Simulation summary

transition-state theory on optB88-vdW//r2SCAN+rVV10 gives the reaction EtSH → C2H5S* + H* (by C-H scission; EtSH = ethanethiol) on clean (110) facet of W (1.13 nm² cell, gas at 10 Pa) (remark: r2SCAN+rVV10 missed its lab check on sticking probabilities; assumes that the H is carried off; with estimated vibrations) a log10 of the net rate per site in s⁻¹, ignoring competing reactions (150 °C) of 4.2, a log10 of the net rate per site in s⁻¹, ignoring competing reactions (250 °C) of 4.5, a log10 of the net rate per site in s⁻¹, ignoring competing reactions (350 °C) of 4.4 and a log10 of the net rate per site in s⁻¹, ignoring competing reactions (450 °C) of 4.4.
LAK on r2SCAN geometries predicts that an O atom (neighbours Ga at 1.81 Å (which has 3 O), Ga at 1.90 Å (4 O), Zn at 2.09 Å (4 O); 2.7 Å from the defect) at an O vacancy (charge +2; the missing O was bonded to 2 Ga and 1 Zn; nearest metals Ga at 2.3 Å, Zn at 2.7 Å, Ga at 3.2 Å, Ga at 3.4 Å and Zn at 3.5 Å) in amorphous In-Ga-Zn oxide (In:Ga:Zn = 1:3:2) (remark: such values missed their lab check; a learned potential made the glass) has a quadrupole coupling C_Q of ¹⁷O of 4.15 MHz and a field-gradient asymmetry η of 0.64.
r2SCAN+rVV10 gives the reaction O-[C3H9Si]* + MoO2Cl2 → O-MoO2Cl* + [C3H9Si]Cl at a full inhibitor layer of hexamethyldisilazane (bound by SiMe3(NHSiMe3) + H* → SiC3H9* + SiC3H11N; 2.7 per nm²), less one molecule per cell, on amorphous Al2O3 with 7.2 OH per nm² (1.11 nm² cell) (remark: not checked against measurements; one patch of a glass that a learned potential made; the slab has a lower form) a transition-state energy (relative to the separated reactants) of 0.14 eV, an activation barrier (from the adsorbed state) of 1.39 eV, a reaction energy (from the separated reactants to the adsorbed products) of -0.77 eV and a reaction energy (from the separated reactants to the separated products) of -0.31 eV.
ωB97M-V//ωB97X-D3(BJ) gives gaseous HfCl3(AsH3) (name: (arsine)trichlorohafnium) (remark: not checked against measurements) an adiabatic ionization energy of 6.14 eV.
ωB97X-D3(BJ) gives the reactant complex of the gas-phase reaction Al(CH3CH(CH3)O)(CH3)2 + cyclo[CH2SiH2CH2SiH2] → Al(CH2SiH2CH2SiH2CH3)(CH3CH(CH3)O)(CH3) (singlet; second reactant: a molecular model of a carbosilane ring of two Si; surface modeled: a low-k organosilicate) a Al-C distance (bond that the reaction breaks) of 1.95 Å, a Al-C Mayer bond order (bond that the reaction breaks) of 1.11, a Si-C distance (bond that the reaction breaks) of 1.87 Å, a Si-C Mayer bond order (bond that the reaction breaks) of 1.07, a Al-C distance (bond that the reaction forms) of 3.68 Å and a Al-C Mayer bond order (bond that the reaction forms) of 0.00.
r2SCAN predicts that an O atom (bonded to 1 In, 1 Ga and 1 Zn; 3.78 Å from the defect) at interstitial H (charge -1; as a hydroxyl; nearest metals Ga at 2.3 Å, Ga at 2.4 Å, Ga at 3.0 Å, Ga at 3.0 Å and Ga at 3.1 Å) in InGaZnO₄ (amorphous, low density, 5.53 g/cm³) (remark: such values missed their lab check; a learned potential made the glass; metals trap two of the electrons, and in HSE06 such forms are almost never as stable as charge +1; includes a lasting rearrangement of the glass) has a quadrupole coupling C_Q of ¹⁷O of 5.41 MHz and a field-gradient asymmetry η of 0.66.
HSE06 ΔSCF gives an O atom (bonded to 3 Si at 1.76 to 1.84 Å; 2.8 Å from the defect's centre; 2.9 Å into the amorphous SiO2 from the interface at the Ga face (0001) of GaN) at an O vacancy (charge +2; 4.4 Å into the amorphous SiO2 from the interface at the Ga face (0001) of GaN) in a stack of SiO₂/GaN system (polar GaN orientations) (remark: atoms' shifts narrowly missed their lab check; one small model of the interface; includes a wider rearrangement of the stack; atoms move off their sites; the defect has rebonded away from its first site) a core-level O 1s binding-energy shift (relative to the same atom without the defect) of 2.34 eV.
scalar-relativistic Hartree-Fock predicts that an isolated neutral W–Pb atom pair (lowest electronic state found, head-on collision, by centre-of-mass energy) (remark: not checked against measurements) has a distance of closest approach (at 300 eV) of 1.038 Å, a distance of closest approach (at 1000 eV) of 0.787 Å and a distance of closest approach (at 3000 eV) of 0.592 Å.
r2SCAN+rVV10//rev-vdW-DF2 gives SiC on Mo(110) (remark: the same calculation in rev-vdW-DF2 missed its lab check) a formation energy (against CH4(g), SiH4(g) and H2(g)) of 0.15 eV.
PBEsol gives polar orthorhombic (Pca2_1) HfO₂, Mo on 6.25% of cation sites, compensating cation vacancies on 3.12% of cation sites (stress-free, one quasi-random Hf29Mo2O64 cell, uniform polarization reversal through the tetragonal structure) (remark: not checked against measurements; the tetragonal structure is distorted) a switching barrier of 61.2 meV per formula unit, an energy of the reversed state relative to the start, with the dopants left in place of 4.3 meV per formula unit and a spontaneous polarization (half the charge switched along c) of 54.4 μC/cm².
LDA predicts that polar orthorhombic (Pca21) ZrO2 with Y on 6.25% of the cation sites and Ta on 6.25% of the cation sites ((001) film at +2% biaxial strain, one quasi-random Zr28Y2Ta2O64 cell, lowest unconstrained path found for polarization reversal in 32 formula units) (remark: not checked against measurements; the path passes a structure below both polar states; its saddle is one of uniform reversal) has a switching barrier of 21.8 meV per formula unit.
RPBE on r2SCAN+rVV10 geometries predicts that Zn adatom on free-standing 1H-WS₂ monolayer with a WS_3 vacancy cut from the upper face, one W removed with three of its S neighbours (remark: the same calculation in r2SCAN+rVV10 missed its lab check) has a binding energy (at its deepest site, against the free atom, positive if bound) of 0.69 eV, an energy relative to the free atom (at the transition state for passing through) of -0.55 eV, an energy relative to an adatom on the pristine sheet (at its deepest site) of -0.82 eV and an energy relative to an adatom on the pristine sheet (at the transition state for passing through) of -0.67 eV.
r2SCAN ΔSCF on r2SCAN+rVV10 geometries predicts that a Cl atom (in Cl3Si; bonded to Si, and to Hf of the surface; one of 2 alike) of reacted SiCl4 (split into Cl3Si (on Hf and O) and Cl (on Hf)) on bare monoclinic HfO2(-111) (coverage 0.76 per nm²) (remark: its lab check passed, but had no case like this; other products may be lower) has a core-level Cl 2p3/2 binding energy (from the vacuum level of the adsorbate-free surface, calibrated to one measured line) of 205.78 eV.
r2SCAN-D4//ωB97X-D3(BJ) predicts that the gas-phase dissociative ionization e⁻ + SiMe3(OH) → SiMe3⁺ + OH + 2 e⁻ (remark: not checked against measurements) has a thermochemical threshold energy at 0 K of 11.65 eV.
r2SCAN+rVV10 gives the polar Pca2₁ phase of ZrO₂ with 3.12 cat.% Sr and compensating vacancies on 1.56% of O sites (clamped to the polar phase's (111) plane at -3% biaxial strain, in its own lowest orientation, one quasi-random Zr31SrO63 cell) an effective coordination number of Sr of 6.3, a mean bond length of Sr of 2.423 Å, an effective coordination number of Zr of 6.6, a mean bond length of Zr of 2.122 Å, an effective coordination number of O of 3.3 and a mean bond length of O of 2.123 Å.
DLPNO-CCSD(T)/CBS//B3LYP-D4 plus ωB97M-V/SMD solvation predicts that the aqueous cleavage of the Si-O bond of Si(OH)2F-OSi(OH)3 (a cluster model of SiO2) by water (3 further explicit waters, in pure water, an alternative to the lowest path found, associative path) (remark: this method missed its lab check) has a Gibbs energy barrier at 25 °C (largest rise from the reactants or any minimum reached first) of 67.9 kJ/mol.
LDA gives Ga-Ta co-doped Pbcn HfO₂ (12.5 cat.% Ga, 12.5 cat.% Ta) (stress-free, one quasi-random Hf24Ga4Ta4O64 cell) (remark: not checked against measurements) a calculated band gap (counting any defect levels) of 3.7 eV.
B2GP-PLYP-D3(BJ)//ωB97X-D3(BJ) gives the HNO⁺ + H + 2e⁻ channel in electron ionization of gaseous H₂NO (remark: not checked against measurements) a thermochemical threshold energy at 0 K of 12.74 eV.
LDA predicts that polar orthorhombic (Pca21) HfO2 with Mg on 3.12% of the cation sites and compensating vacancies on 1.56% of the O sites ((111) film at 0% biaxial strain, one quasi-random Hf31MgO63 cell, single domain, axis 1 the long one and 3 along the polarization as counted from fluorite) (remark: not checked against measurements) has an elastic constant C44 of 89 GPa, an elastic constant C55 of 92 GPa and an elastic constant C66 of 131 GPa.
RPBE on rescaled rev-vdW-DF2 geometries gives Cu in place of one Mo atom 0.6 Å below the Si-terminated Mo3Si(110) surface (remark: the same calculation in rev-vdW-DF2 missed its lab check on pure metals) a substitution energy (Cu taken from solid Cu, Mo returned to solid Mo) of 0.82 eV and a segregation energy (from the like site 4.1 Å deep, negative if this site is favored) of -0.88 eV.
rev-vdW-DF2 gives the band of the bend of OH bonded to Si (mixed with the Si-O stretch of OH bonded to Si; the lower in wavenumber of 2 such; 2 modes per cell) at the reacting site before the step O-H* + O-HfCl3* → (O)2HfCl2* + HCl (earlier: HfCl4 binds at O-H and loses Cl as HCl) on amorphous SiO₂ with 4.1 OH/nm² (1.5 nm² cell) (remark: such values missed their lab check in r2SCAN+rVV10; one small patch, and a learned potential made the glass) a harmonic wavenumber (intensity-weighted mean) of 855 cm-1.
ωB97X-D3(BJ) gives gaseous Y(tBu)Cl2⁺ (doublet, cation of: (tert-butyl)dichloroyttrium) a zero-point energy of 3.288 eV.
HSE06 on r2SCAN geometries gives an O atom (bonded to 2 In and 1 Zn; 3.57 Å from the defect) at an O vacancy holding one H (charge +1; as H on metal; the missing O was bonded to 2 In and 2 Zn; nearest metals Zn at 1.9 Å, In at 2.1 Å, In at 2.3 Å, Zn at 2.9 Å and Zn at 3.5 Å) in amorphous oxide of In and Zn in the atomic ratio 1:2 (remark: such values missed their lab check; a learned potential made the glass) a quadrupole coupling C_Q of ¹⁷O of 3.89 MHz.
RPBE//r2SCAN+rVV10 gives the reaction Al* + 3 F* + en(g) → Al vacancy + AlF3(en)(g) (en = ethylenediamine) at a top Al atom (originally bonded to 5 F) on α-AlF3(01-12) at its fivefold site (1.92 nm² cell) (remark: not checked against measurements) an overall reaction energy per atom removed of 1.70 eV.
r2SCAN+rVV10 gives Sb (single atom) / free-standing pristine 1L 1T-SnS₂ (where it lands, in a periodic sheet of 48 atoms) (remark: the spin state depends on the k-mesh) a highest filled level relative to the vacuum (on the atom's side) of -5.17 eV and a lowest empty level relative to the vacuum (on the atom's side) of -4.89 eV.
rev-vdW-DF2 predicts that the surface reaction Al(CH₃)* + H* = Al* + CH₄* on the Al/Rh-terminated (110) facet of RhAl (remark: this method missed its lab check) has an activation barrier from the separately adsorbed reactants of 1.88 eV.
r2SCAN+rVV10 predicts that the reaction Si-O + H2 → Si-H + H-O of one molecule with one Si-O bond in a-SiO₂ (1 OH per 6 Si, Si₃₆O₇₅H₆ supercell) (at one 1.62 Å bond picked as typical, with the attacked Si bonded to 4 O, and the leaving O to 2 Si at an angle of 131° to the bond) (remark: this method missed its lab check on reaction energies; the glass is a bond-switching model) has a reaction energy (from the free gas and the empty glass, negative if favourable) of 1.38 eV.
r2SCAN gives an In atom (with a share of the trapped electrons; neighbours O at 2.10, 2.18, 2.19 and 2.25 Å; nearest metal In at 2.83 Å; 3.87 Å from the defect) at interstitial H (charge -1; as a hydroxyl; nearest metals In at 2.6 Å, In at 2.7 Å, In at 2.8 Å, In at 2.8 Å and In at 3.1 Å) in amorphous In₂O₃ (remark: a learned potential made the glass; it may ionize in a larger cell; metals trap two of the electrons, and in HSE06 such forms are almost never as stable as charge +1; includes a lasting rearrangement of the glass) a gain of s electrons in the atom's sphere (relative to the same atom without the defect) of 0.11.
r2SCAN gives the As_Te-Hᵢ associate in zincblende CdTe (charge 0, C3v symmetry, local vibrational mode: the highest of 3, mainly a stretch of As-H) a share of the mode's kinetic energy (on the defect's H) of 0.99 and an angle of the motion from a ⟨111⟩ direction (for the defect's H) of 0 degrees.
r2SCAN+rVV10//rev-vdW-DF2 gives the decomposition of surface-bound IrH(PF₃)₄ to surface-bound Ir(PF₃)₄ and hydrogen adatom on Ir(111) (remark: the same calculation in rev-vdW-DF2 missed its lab check; no saddle, as the path falls straight to the products; further bonds break past the saddle; the top lies below the separated reactants or products) an energy of the proposed path's top above the adsorbed reactant of -0.13 eV and an energy of the proposed path's top relative to the gas-phase reactant of -1.10 eV.
RPBE//rev-vdW-DF2 predicts that SiHOC(CH₃)(CHC(CH₃)(O))(ads) → acac(ads) + SiH(ads) on CoSi(100) (Co/Si-terminated) (acac: acetylacetonate) (remark: the barrier may be too low, as DFT didn't follow the whole path) has an activation barrier from the adsorbed reactant of 0.88 eV.
ωB97M-V/SMD//B3LYP-D4 gives TS3 for Y–O cleavage by HF in the Y₂O₃ cluster model YF₂(H₂O)-OY(OH)₂(H₂O) in aqueous solution (3 further explicit waters, etchant at 1 mol/L, a path on which the metal first binds the new group; at this point: Y-O breaks) a Y-O Wiberg bond order (bond to the leaving group) of 0.09, an intrinsic atomic orbital charge on the central Y of 1.57 e and an intrinsic atomic orbital charge on the leaving O of -0.70 e.